{"compound": "hexagonal VReS4", "space_group": "P-6m2, no. 187", "system": "+3% isotropic strain within the (0001) plane", "method": "DFT-r2SCAN", "density of states within about 0.2 eV of the Fermi level [states/eV per atom]": 0.869}